formula	symmetry	case	functional	calculated band-gap energy [eV]	measured
MoSeTe	R3m	sheet, 3 layers	PBE+D3(BJ)	0.28	-
AlInO3	R32, No. 155	-	HSE	3.98	-
Zr2CSn MAX phase	P63/mmc	(11-20) surface, 5.1 Å film	r²SCAN	0.00	-
SiGe(11-20)	P-6m2, No. 187	9.8 Å film, hydrogen-capped	PBEsol0	2.50	Si0.5Ge0.5 (alloy, amorphous): optical gap 1.43 eV (film, hydrogenated a-Si,Ge:H, about 50 at.% Ge, magnetron sputtered, Tauc plot)
Si3GeSn2	Imm2	(100) surface, 6.2 Å film, hydrogen-capped	RPBE	0.95	-
HgMgS2(11-20)	R3m, No. 160	6.1 Å film	HSE06@PBE	2.81	-
MnP-type NiGe(100)	-	8.1 Å film	revPBE	0.00	-
wurtzite ZnO	P63mc	(10-10) surface, 5.6 Å film	HSE06@PBE	2.98	bulk ZnO (wurtzite, P63mc): band gap 3.4 eV (300 K)